Compound, Symmetry, Case, Functional, Calculated energy gap [eV]
In₂AlSb₃, No. 20, -, HSE06, 0.90
CdGa₄P₄Se, No. 160, on the lattice of CdGa4As4Se, M08-SO, 3.25
Cs2RbCdF6, C2/m, -, PBEsol, 0.00
Mn₂CoSn, No. 216, "+2.4% uniaxial strain along [111], other dimensions held", PBEsol+DMFT, 0.00
HfZrSiP, No. 160, on the lattice of HfZrAsP, PBEsol, 0.00
SrZrN₂, No. 129, on the lattice of SrTiN2, evGW0@r2SCAN, 2.13
YAu₂Sn, No. 139, -, HSE06, 0.00
magnesium cyanamide (MgCN₂), No. 62, -, HSE06, 5.73